We ran GGA-PBE on the Ag-Cu-In compound AgCuIn4 (I422) and found that its volume is 22.2 Å³/atom.
We ran SevenNet-l3i5 (machine-learned potential) on the Ru-Rh compound Ru3Rh (Pmmn) and found that its shear modulus (Hill average) is 74.48 GPa and its Young's modulus (Hill average) is 205.6 GPa.
We ran MACE-MPA-0 (machine-learned potential) on the Si2GeN4 (010) surface (P21/m) (5.9 Å film) and found that its surface energy is 2.20 J/m2.
When neutral V_{Y} in thortveitite-type Y2Si2O7 (33-atom cell, from the pure elements) is calculated with GGA-PBE, the defect formation energy is 14.36 eV.